Computed values

| crystal | space group | system | theory | remark | result |
|---|---|---|---|---|---|
| Co (cobalt metal) | P6₃/mmc, no. 194 | decohesion between adjacent (101̄1) planes, cut across the 1.56 Å interlayer gap | r2SCAN+rVV10 on rescaled PBEsol geometries | not checked against measurements | ideal work of separation to form two surfaces relaxed with (1×1) periodicity 5.75 J/m^2; unrelaxed cleavage energy (total for both faces) 5.78 J/m^2; critical cleavage stress σc for rigid separation, estimated at the PBEsol peak-stress opening 34.4 GPa |
| a-InGaO (In:Ga = 1:5) | - | Ga atom (bonded to 5 O at 1.83 to 2.18 Å), melt-quench model no. 3, without defects | DFT-r2SCAN | such values missed their lab check; a learned potential made the glass | ⁷¹Ga NMR quadrupolar coupling parameter C_Q -19.9 MHz; ηQ 0.42 |
| Al (aluminium) | Fm3̄m, no. 225 | Cl atom adsorption on the (111) surface, Cl adsorbed at the close-packed B step (triangular microfacet) of unreconstructed stepped (332) with 13.1 Å wide terraces, coordinated to 2 edge Al, one adsorbate every 8.5 Å along the step | DFT-PBEsol | - | vertical distance above the unrelaxed step edge 1.52 Å; lateral position relative to the bulk-terminated step edge (lower-terrace side positive) 0.89 Å; nearest Cl–Al separation 2.41 Å |
| bare CoSi2(111), ending in a Si-Co-Si trilayer | - | ordered monolayer of the thiol C18H38S (R-SH → RS* + ½ H2, R = octadecyl), areal density 5.47 nm⁻², 2-molecule supercell | optB88-vdW on rev-vdW-DF2 geometries | this kind of calculation missed its lab check; such changes were mostly too negative; noisy by about 0.05 eV | work function difference (coated minus uncoated) -2.02 eV |
| pristine Cu₂O (111) facet | - | C atom (in C4H10Al; bonded to 2 H, C and Al; one of 2 alike) of reacted AlEt3 (split into C4H10Al (on Cu and O) and C2H5O (with O from the slab, with no bond to the surface)), adsorbed at an areal density of 0.81/nm² | r2SCAN on r2SCAN+rVV10 geometries | another termination may be more stable; the surface is metastable, as it has a lower form; other products may be lower | ground-state partial charge on C from Bader analysis -0.58 e; Bader charge on C in the core-hole state, including the charge of the hole -1.28 e; Bader electrons gained by the adsorbate upon core-hole creation (overestimates the charge transfer) 0.18; range of initial-state C 1s core-level shifts among like atoms (max − min) 0.09 eV |
| initially bare hexagonal La2O3(0001), after replacing 3.3 O per nm² by 2 F each | - | 1.20 nm² cell | r2SCAN+rVV10 | a rebuilt layer, which a real surface needn't reach | shift of the vacuum level from the unmodified surface, relative to the potential deep in the slab -0.39 eV |
| HfZrO₄ (hafnium zirconate) | Pc, no. 7 | Hᵢ-Ga_Hf complex, polar orthorhombic phase, Hf and Zr in alternate (001) planes, charge -1, spin 1/2, about C1 symmetry, nucleus: Hf with 7 O at 2.05 to 2.25 Å, 3.39 Å from the atom with the most spin | DFT-HSE06 | this charge is never the stable one; the isotropic part lacks core polarization | principal component of A(¹⁷⁷Hf) with the smallest absolute value 2.32 MHz; hafnium-177 hyperfine interaction tensor eigenvalue with the middle absolute value 2.60 MHz; ¹⁷⁷Hf HFC principal value Aii (greatest in magnitude) 3.69 MHz |
| Ta(CH₃)₃(NH₂)Cl₂* → Ta(CH₃)₃Cl₂* + NH₂* on the N-terminated ε-TaN(101̄1) surface | - | - | harmonic transition-state theory on rev-vdW-DF2 | this method missed its lab check on barriers; the barrier may be too low, as DFT didn't follow the whole path | common logarithm of the rate constant of the back reaction in s⁻¹ per site, at 300 °C and unit coverages -3.4 |